Relaxed structures from a DFT study of Ga on Si's site at the C core of the 30° Shockley partial in SiC (F-43m)

They can include metastable forms and reference structures, such as a clean host or a free molecule. Learned potentials proposed many of the starting structures, and made any amorphous part.

The defect in the dipole's cell (C288GaSi287, net moment 1 μB), relaxed in r2SCAN:
576
Lattice="16.4965 -15.1155 0.7512 15.6266 15.1155 -0.6638 0 0 12.3218" pbc="T T T"
C 9.607 7.23 -0.273
Si 20.338 5.35 -0.164
C 20.322 7.226 -0.172
Si 11.402 7.849 -0.189
Si 22.091 7.862 -0.228
C 11.422 9.75 -0.172
Si 13.275 2.822 -0.091
Si 18.614 2.833 -0.074
C 13.225 4.71 -0.141
C 18.573 4.714 -0.121
Si 15.001 5.336 -0.12
C 14.987 7.224 -0.133
Si 16.765 7.85 -0.128
C 16.77 9.736 -0.106
Si 13.219 10.368 -0.111
Si 18.548 10.362 -0.124
C 18.566 12.244 -0.074
Si 11.666 0.298 0.042
Si 16.936 0.312 0.037
C 16.856 2.197 -0.05
C 13.265 12.263 -0.043
Si 15.067 12.897 -0.023
C 9.98 -0.382 0.112
Si 9.991 -2.256 0.227
Si 20.632 -2.191 0.186
C 22.517 -5.326 0.316
C 24.32 -2.758 0.337
Si 8.253 -4.813 0.366
Si 24.313 -4.687 0.388
C 8.274 -2.996 0.361
C 6.463 -5.394 0.452
Si 4.704 -2.234 0.545
Si 26.149 -2.183 0.643
C 4.725 -0.348 0.65
Si 3.044 0.32 0.737
C 31.676 -0.322 0.837
C 26.302 -0.285 0.934
Si 29.927 0.32 0.888
C 3.212 2.211 0.896
Si 5.041 2.816 0.971
Si 26.531 2.903 1.132
C 5.096 4.718 1.052
C 8.827 2.113 1.238
C 26.546 4.767 1.166
Si 6.911 5.33 1.197
Si 8.706 7.872 1.242
C 7.362 -0.498 1.26
C 24.758 2.343 1.262
C 10.525 4.702 1.329
Si 22.992 5.391 1.288
C 22.985 7.254 1.295
Si 10.553 2.8 1.375
Si 21.265 2.852 1.408
C 15.904 4.71 1.429
C 21.236 4.73 1.368
Si 12.307 5.33 1.382
Si 17.675 5.341 1.419
C 12.305 7.227 1.364
C 17.658 7.223 1.408
Si 14.09 7.85 1.404
Si 19.431 7.852 1.38
C 14.105 9.743 1.429
C 19.43 9.73 1.398
Si 15.892 10.369 1.445
C 23.108 -0.304 1.522
Si 24.743 0.53 1.535
C 14.184 2.194 1.476
C 19.516 2.206 1.472
Si 15.949 2.825 1.478
C 15.932 12.259 1.505
Si 17.721 12.895 1.494
C 12.528 -0.327 1.622
C 17.848 -0.318 1.59
Si 9 0.282 1.559
Si 14.278 0.31 1.587
Si 19.598 0.323 1.562
C 14.397 -12.902 1.686
Si 16.185 -12.272 1.666
C 16.229 -10.382 1.727
Si 18.021 -9.756 1.739
Si 16.221 -4.719 1.739
C 16.175 -2.834 1.691
Si 12.609 -2.209 1.708
Si 17.942 -2.203 1.688
Si 12.694 -9.733 1.776
C 12.692 -7.856 1.795
C 18.032 -7.863 1.763
Si 14.467 -7.23 1.764
Si 19.822 -7.24 1.8
C 14.448 -5.348 1.753
C 19.812 -5.344 1.782
Si 10.889 -4.733 1.816
Si 21.598 -4.713 1.831
C 10.857 -2.857 1.781
C 21.56 -2.817 1.769
Si 7.358 -2.295 1.84
Si 23.339 -2.17 1.797
C 23.409 -7.867 1.909
Si 9.136 -7.244 1.895
C 9.125 -5.381 1.908
C 25.219 -5.325 1.963
Si 5.576 -4.761 2.008
C 5.588 -2.894 2.036
Si 27.025 -4.729 2.108
Si 5.773 0.282 2.11
C 27.063 -2.83 2.18
Si 28.884 -2.218 2.256
C 2.185 -0.327 2.273
Si 0.442 0.316 2.321
C 29.024 -0.321 2.406
Si 27.301 0.333 2.49
C 5.869 2.121 2.479
C 27.379 2.228 2.64
Si 25.663 5.39 2.729
Ga 7.808 2.736 2.811
Si 23.883 2.951 2.827
C 7.813 4.775 2.757
C 23.879 4.797 2.816
Si 9.593 5.33 2.837
C 9.618 7.247 2.807
C 22.162 2.228 2.948
C 13.22 4.707 2.939
Si 20.34 5.353 2.916
C 14.987 7.224 2.948
C 20.324 7.23 2.909
Si 11.404 7.858 2.89
Si 22.094 7.87 2.852
C 11.423 9.759 2.909
C 11.483 2.183 2.97
C 16.859 2.198 3.029
Si 13.259 2.817 2.993
Si 18.616 2.834 3.006
C 18.575 4.716 2.959
Si 14.998 5.334 2.96
Si 16.767 7.851 2.952
C 16.776 9.74 2.975
Si 13.217 10.372 2.971
Si 18.558 10.367 2.956
C 13.259 12.266 3.041
C 18.598 12.256 3.006
C 15.195 -0.321 3.132
C 20.491 -0.309 3.13
Si 11.579 0.304 3.135
Si 16.945 0.313 3.116
Si 22.217 0.342 3.058
Si 15.059 12.897 3.06
C 17.051 -12.905 3.196
Si 13.534 -12.261 3.247
Si 18.854 -12.278 3.207
C 13.513 -2.841 3.247
Si 15.272 -2.205 3.219
C 9.793 -0.346 3.215
C 13.567 -10.375 3.3
C 18.903 -10.384 3.279
Si 20.707 -9.767 3.334
Si 15.35 -9.748 3.277
C 15.355 -7.861 3.3
Si 11.804 -7.233 3.348
Si 17.138 -7.235 3.3
C 11.787 -5.359 3.341
C 17.122 -5.346 3.288
Si 13.553 -4.722 3.294
Si 18.902 -4.721 3.306
C 18.856 -2.831 3.253
Si 9.943 -2.214 3.312
Si 20.628 -2.196 3.27
C 10.033 -7.866 3.408
C 20.721 -7.864 3.354
Si 22.517 -7.239 3.431
C 22.52 -5.324 3.399
C 24.328 -2.75 3.415
C 6.456 -5.376 3.533
Si 8.218 -4.731 3.452
Si 24.316 -4.684 3.468
C 8.179 -2.819 3.452
Si 4.768 -2.244 3.625
Si 26.172 -2.195 3.719
C 4.939 -0.361 3.718
Si 3.146 0.304 3.806
C 31.651 -0.323 3.924
C 26.397 -0.314 4.02
Si 29.909 0.32 3.978
Si 24.761 0.529 4.017
C 3.239 2.197 3.992
Si 5.065 2.798 4.026
C 5.103 4.706 4.125
Si 26.543 2.907 4.215
C 26.55 4.77 4.247
C 24.781 2.337 4.344
Si 6.911 5.329 4.254
Si 8.706 7.872 4.319
C 10.517 4.692 4.409
C 21.234 4.731 4.448
Si 22.991 5.394 4.374
C 12.303 7.224 4.443
C 22.984 7.255 4.375
C 8.821 2.088 4.515
Si 10.556 2.785 4.489
Si 21.262 2.853 4.491
C 15.905 4.71 4.508
Si 12.303 5.325 4.461
Si 17.675 5.34 4.499
C 17.657 7.222 4.488
Si 14.09 7.848 4.484
Si 19.43 7.85 4.461
C 14.105 9.741 4.508
C 19.428 9.727 4.482
Si 15.893 10.368 4.524
C 23.197 -0.273 4.618
Si 14.282 0.31 4.648
C 14.186 2.195 4.554
C 19.514 2.206 4.552
Si 15.95 2.825 4.556
C 15.933 12.259 4.58
Si 17.723 12.895 4.566
Si 16.181 -12.27 4.749
C 12.535 -0.329 4.67
C 17.843 -0.318 4.675
Si 19.59 0.323 4.651
C 14.391 -12.901 4.769
C 16.228 -10.38 4.808
Si 18.019 -9.753 4.82
C 18.032 -7.861 4.844
Si 14.468 -7.229 4.846
C 14.447 -5.347 4.835
Si 16.221 -4.719 4.821
C 10.857 -2.86 4.836
C 16.174 -2.834 4.774
C 21.574 -2.807 4.849
Si 12.609 -2.211 4.775
Si 17.94 -2.204 4.77
Si 8.948 0.26 4.841
Si 12.697 -9.731 4.858
C 12.692 -7.855 4.878
Si 19.823 -7.238 4.88
C 19.815 -5.34 4.863
Si 10.889 -4.735 4.882
Si 21.603 -4.707 4.913
Si 23.361 -2.151 4.882
C 23.409 -7.867 5.006
Si 9.136 -7.246 4.956
C 9.126 -5.384 4.954
C 25.218 -5.325 5.046
Si 5.574 -4.769 5.101
Si 7.338 -2.295 5.104
Si 27.023 -4.729 5.192
C 5.578 -2.906 5.15
C 27.058 -2.828 5.272
Si 28.878 -2.212 5.343
C 2.196 -0.326 5.32
Si 0.449 0.316 5.379
Si 5.726 0.291 5.362
C 28.998 -0.314 5.505
Si 27.255 0.347 5.591
C 5.959 2.175 5.593
C 7.344 -0.495 5.684
C 27.376 2.233 5.726
C 7.808 4.671 5.845
Si 25.658 5.393 5.809
Si 7.816 2.748 5.88
Si 23.888 2.914 5.897
C 23.882 4.777 5.892
Si 9.602 5.315 5.918
C 9.607 7.23 5.887
Si 22.092 7.861 5.933
C 22.161 2.229 6.025
C 13.225 4.711 6.02
C 18.573 4.714 6.04
Si 15.001 5.337 6.04
Si 20.338 5.35 5.997
C 14.987 7.224 6.028
C 20.322 7.225 5.989
Si 11.401 7.849 5.969
Si 16.766 7.851 6.033
C 11.422 9.75 5.989
Si 13.218 10.368 6.05
Si 18.549 10.363 6.037
Si 22.253 0.353 6.121
C 11.52 2.184 6.061
C 16.856 2.197 6.111
Si 13.278 2.823 6.078
Si 18.614 2.833 6.087
C 16.771 9.737 6.056
C 18.569 12.246 6.088
C 13.265 12.263 6.118
Si 15.067 12.897 6.138
C 15.178 -0.32 6.215
C 20.51 -0.303 6.198
Si 11.671 0.299 6.209
Si 16.936 0.312 6.198
C 17.054 -12.905 6.274
Si 13.532 -12.262 6.331
Si 18.855 -12.277 6.284
C 13.503 -2.837 6.328
C 18.86 -2.829 6.332
Si 15.265 -2.204 6.299
Si 20.632 -2.19 6.347
C 9.984 -0.378 6.292
C 13.567 -10.376 6.381
C 18.905 -10.384 6.356
Si 20.709 -9.773 6.408
Si 15.35 -9.748 6.359
C 15.356 -7.861 6.381
C 20.721 -7.868 6.434
Si 11.8 -7.229 6.428
Si 17.139 -7.235 6.381
C 11.778 -5.352 6.421
C 17.123 -5.346 6.368
Si 13.548 -4.719 6.374
Si 18.904 -4.719 6.386
Si 9.993 -2.255 6.396
C 10.024 -7.854 6.489
Si 22.514 -7.239 6.513
C 22.517 -5.326 6.484
Si 8.254 -4.815 6.527
C 8.276 -2.998 6.523
C 24.32 -2.758 6.499
C 6.464 -5.395 6.614
Si 24.313 -4.687 6.55
Si 4.709 -2.233 6.707
Si 26.149 -2.183 6.804
C 4.736 -0.339 6.817
Si 3.05 0.319 6.9
C 31.676 -0.322 6.999
Si 29.927 0.32 7.049
C 26.302 -0.286 7.095
C 3.235 2.209 7.07
Si 5.064 2.817 7.125
C 5.098 4.713 7.215
Si 26.531 2.903 7.293
C 26.545 4.767 7.327
Si 6.907 5.313 7.346
C 7.37 -0.504 7.423
C 24.758 2.343 7.422
Si 22.993 5.391 7.449
Si 8.707 7.866 7.401
C 8.789 2.143 7.501
C 10.526 4.7 7.49
C 21.236 4.73 7.529
Si 12.311 5.33 7.542
C 12.303 7.225 7.524
C 22.985 7.253 7.456
Si 19.432 7.852 7.541
C 14.19 2.194 7.641
C 19.517 2.206 7.632
Si 10.568 2.804 7.551
Si 15.953 2.825 7.64
Si 21.265 2.852 7.569
C 15.905 4.711 7.59
Si 17.675 5.341 7.58
C 17.658 7.224 7.569
Si 14.09 7.849 7.565
C 14.104 9.742 7.59
C 19.431 9.73 7.559
Si 15.892 10.369 7.606
C 23.108 -0.304 7.684
Si 9.004 0.268 7.739
Si 14.283 0.309 7.749
Si 19.598 0.323 7.723
Si 24.743 0.529 7.695
C 15.932 12.259 7.666
Si 17.721 12.895 7.654
C 14.396 -12.902 7.849
Si 16.185 -12.271 7.829
Si 17.942 -2.203 7.849
C 12.532 -0.328 7.787
C 17.849 -0.318 7.751
C 16.229 -10.381 7.889
Si 18.02 -9.755 7.9
Si 12.694 -9.733 7.936
C 18.031 -7.863 7.925
Si 14.467 -7.23 7.924
C 14.448 -5.348 7.913
C 19.811 -5.345 7.943
Si 16.221 -4.719 7.9
C 10.86 -2.859 7.946
C 16.175 -2.834 7.851
C 21.56 -2.817 7.931
Si 12.611 -2.211 7.87
C 12.691 -7.857 7.955
Si 19.821 -7.241 7.96
Si 10.89 -4.735 7.978
Si 21.597 -4.713 7.994
Si 7.361 -2.303 8.002
Si 23.339 -2.17 7.959
C 23.414 -7.885 8.08
Si 9.137 -7.245 8.056
C 9.126 -5.382 8.07
C 25.218 -5.331 8.126
Si 5.577 -4.762 8.169
C 5.59 -2.894 8.197
Si 27.024 -4.732 8.269
C 27.062 -2.832 8.341
Si 5.798 0.275 8.274
Si 28.883 -2.219 8.417
C 2.186 -0.326 8.433
Si 0.442 0.316 8.482
C 29.022 -0.322 8.567
Si 27.3 0.332 8.651
C 5.987 2.153 8.662
C 27.377 2.227 8.801
C 7.811 4.664 8.928
Si 25.663 5.389 8.89
Si 7.821 2.74 8.95
Si 23.883 2.951 8.988
C 23.879 4.796 8.977
Si 9.605 5.314 9.003
C 9.607 7.227 8.969
Si 22.094 7.869 9.013
C 11.489 2.181 9.133
C 22.162 2.228 9.109
C 13.221 4.706 9.101
C 18.575 4.716 9.12
Si 15 5.335 9.122
Si 20.34 5.353 9.077
C 14.987 7.224 9.108
C 20.324 7.231 9.069
Si 11.401 7.849 9.051
Si 16.767 7.852 9.113
C 16.777 9.74 9.135
C 11.418 9.751 9.07
Si 13.215 10.368 9.132
Si 18.558 10.368 9.117
Si 22.217 0.342 9.219
C 16.862 2.198 9.191
Si 13.268 2.817 9.156
Si 18.618 2.834 9.167
C 13.257 12.263 9.201
C 18.599 12.258 9.166
Si 15.058 12.896 9.22
C 15.198 -0.322 9.294
C 20.49 -0.308 9.291
Si 11.586 0.3 9.299
Si 16.947 0.312 9.277
C 17.056 -12.904 9.357
Si 13.532 -12.261 9.408
Si 18.859 -12.276 9.368
C 18.904 -10.384 9.441
Si 15.349 -9.747 9.438
C 17.121 -5.346 9.449
C 13.515 -2.843 9.408
C 18.856 -2.831 9.413
Si 15.273 -2.206 9.38
Si 20.628 -2.195 9.431
C 9.794 -0.347 9.382
C 13.566 -10.375 9.461
Si 20.705 -9.767 9.496
C 15.354 -7.86 9.461
C 20.72 -7.866 9.515
Si 11.805 -7.235 9.509
Si 17.137 -7.234 9.461
C 11.789 -5.362 9.501
Si 13.554 -4.723 9.455
Si 18.901 -4.72 9.466
Si 9.947 -2.22 9.478
C 10.033 -7.867 9.569
Si 22.516 -7.245 9.593
C 22.52 -5.329 9.561
Si 8.219 -4.733 9.614
Si 24.315 -4.688 9.63
C 8.181 -2.821 9.614
C 24.327 -2.753 9.576
C 6.457 -5.376 9.694
Si 4.769 -2.241 9.783
Si 26.171 -2.197 9.88
C 4.944 -0.35 9.873
Si 3.146 0.304 9.964
C 31.649 -0.324 10.083
Si 29.908 0.32 10.138
C 3.256 2.198 10.143
C 26.396 -0.315 10.18
Si 24.761 0.528 10.179
Si 5.076 2.807 10.208
C 5.103 4.708 10.289
Si 26.542 2.907 10.376
C 26.549 4.77 10.409
Si 6.908 5.311 10.432
C 24.78 2.337 10.505
Si 22.991 5.394 10.535
C 22.984 7.255 10.536
Si 8.706 7.866 10.483
C 8.748 2.127 10.57
Si 10.551 2.79 10.637
C 10.518 4.691 10.573
C 21.234 4.731 10.61
Si 12.307 5.325 10.625
C 12.301 7.222 10.605
C 17.658 7.222 10.649
Si 14.089 7.847 10.645
Si 19.43 7.851 10.621
C 19.428 9.728 10.643
C 14.191 2.194 10.713
C 19.515 2.207 10.714
Si 15.954 2.825 10.717
Si 21.262 2.854 10.652
C 15.905 4.71 10.669
Si 17.676 5.34 10.659
C 14.104 9.74 10.669
Si 15.892 10.368 10.685
C 15.932 12.258 10.74
Si 17.722 12.896 10.726
C 12.538 -0.332 10.831
C 17.843 -0.318 10.837
C 23.197 -0.273 10.778
Si 14.285 0.308 10.809
Si 19.59 0.323 10.812
C 14.39 -12.901 10.928
Si 16.179 -12.269 10.907
C 16.174 -2.834 10.935
Si 12.611 -2.214 10.936
Si 17.94 -2.203 10.932
C 16.227 -10.379 10.968
Si 18.018 -9.751 10.98
Si 12.696 -9.732 11.019
C 12.693 -7.856 11.039
C 18.031 -7.859 11.004
Si 14.468 -7.23 11.007
Si 19.821 -7.237 11.041
C 14.448 -5.347 10.997
C 19.814 -5.34 11.023
Si 10.891 -4.739 11.043
Si 16.221 -4.719 10.982
C 10.86 -2.866 10.996
C 21.573 -2.807 11.009
Si 23.36 -2.152 11.043
Si 8.931 0.265 10.991
Si 9.137 -7.247 11.118
C 9.127 -5.385 11.115
Si 21.602 -4.707 11.072
C 23.414 -7.886 11.158
C 25.217 -5.33 11.206
Si 5.574 -4.767 11.261
C 5.577 -2.904 11.309
Si 7.337 -2.294 11.265
Si 27.022 -4.732 11.354
C 27.057 -2.83 11.432
Si 28.877 -2.213 11.504
C 2.194 -0.325 11.476
Si 0.447 0.316 11.537
Si 5.719 0.293 11.53
C 28.997 -0.315 11.665
C 7.338 -0.49 11.843
Si 27.255 0.347 11.751
C 5.953 2.177 11.761
C 27.376 2.233 11.887
Si 7.813 2.747 12.047
C 7.806 4.672 12.011
Si 25.658 5.392 11.971
Si 23.889 2.914 12.059
C 23.882 4.777 12.053
Si 9.601 5.316 12.088
C 11.515 2.183 12.203
C 22.161 2.229 12.186
Si 22.253 0.353 12.282
C 17.052 -12.904 12.427
Si 18.852 -12.276 12.44
C 15.179 -0.32 12.376
C 20.51 -0.303 12.359
Si 13.532 -12.262 12.491
C 13.567 -10.376 12.542
C 18.904 -10.383 12.513
Si 15.35 -9.748 12.52
C 15.356 -7.861 12.542
Si 17.138 -7.235 12.542
C 17.123 -5.346 12.53
Si 13.548 -4.72 12.536
Si 18.904 -4.719 12.547
C 13.503 -2.838 12.489
C 18.86 -2.829 12.493
Si 15.265 -2.205 12.461
Si 20.707 -9.769 12.575
C 10.024 -7.854 12.65
C 20.72 -7.865 12.592
Si 11.8 -7.229 12.59
C 11.779 -5.353 12.583
Si 22.515 -7.239 12.671
